Computed values

* Mg2Al4Ti2SO11 (P1), middle dopant–dopant configuration: DFT-r2SCAN (remark: doubtful: the cells may differ in a second way, such as a distortion that only some of them made, so their differences needn't come from the stated change) E(pair) − E(isolated defects) -0.218 eV
* AgCuHgGeS4 (I-4), Pt incorporated on the Cu sublattice, 1/4 substitution: DFT (LDA) calculated energy of the lowest unoccupied state relative to the highest occupied state 0.000 eV
* Mg2BeCd3Te6 (P3m1), Sb incorporated on the Te sublattice (site 3 of 6), doped with 4.17% antimony: DFT-HSE06 calculated energy of the lowest unoccupied state relative to the highest occupied state 0.000 eV
* SrGeF (R-3m), (11-20) slab, 4.1-Å-thick slab: DFT-PBEsol VBM depth below vacuum 3.48 eV
* Y2IrNiAl (Imm2): DFT-HSE06 electronic density of states near the Fermi level (within about 0.4 eV) 0.550 states/eV per atom
* Ga8Se5S3 (P3m1), Ge incorporated on the Ga sublattice (site 2 of 8), 1/24 substitution: MACE-MPA-0 (machine-learned potential) (remark: doubtful: it includes the strain energy of another functional's geometry) substitutional energy 1.26 eV
* zinc-blende scandium mononitride (F-43m): DFT-PBEsol photon energy at which the absorption coefficient reaches 10 μm⁻¹ 2.562 eV, R at 589 nm 25.48 %, refractive index at a wavelength of 589 nm 3.039, absorption index k at 589 nm 0.001, refractive index at a wavelength of 193 nm 1.813, absorption index k at 193 nm 2.488; vs experimental value: ScN (Fm-3m): refractive index 2.46
* BaY2Ag3 (P4/mmm), (110) slab, 5.2-Å-thick slab: r2SCAN+rVV10 (remark: doubtful) electronic density of states near the Fermi level (within about 0.2 eV) 1.018 states/eV per atom
* Fe2Co (P-6m2), Pd incorporated on the Co sublattice, 1/18 substitution: r2SCAN+rVV10 electronic density of states near the Fermi level (within about 0.4 eV) 0.946 states/eV per atom, spin polarization near the Fermi level -71.24 %, net spin magnetisation per cell 128.8 μB, maximum site-projected spin moment 2.849 μB
* Sc3PtGa2Al3 (P-62m), (10-10) slab, 17.3-Å-thick slab: HSE12 electronic density of states near the Fermi level (within about 0.2 eV) 0.285 states/eV per atom
* SrRh2O6 (P-31m), (11-20) slab, 7.8-Å-thick slab: DFT-r2SCAN work function Φ 5.78 eV
* Ni5Al2Ge (C2/m), As incorporated on the Ge sublattice, 1/4 substitution: DFT-r2SCAN substitutional energy 0.40 eV
* SnInSbTe4 (R3m), sheet, 2 layers: HSEsol calculated energy gap 0.28 eV
* BeCu2I4 (I-42m), (101) slab, 5.3-Å-thick slab: SG4 (remark: doubtful: it includes the strain energy of another functional's geometry) specific surface energy 0.08 J/m^2
* LaScPd5PtSi (Cm): N12 calculated energy gap 0.00 eV
* Ca2BiSb (R3m), (11-20) slab, 4.9-Å-thick slab: DFT-HSE06 calculated energy gap 0.74 eV